Simulation summary

- NaCrTe2 [P-3m1]: r²SCANh energy gap at the r²SCANh level 0.94 eV, difference between the direct and fundamental band gaps (r2SCANh) 0.68 eV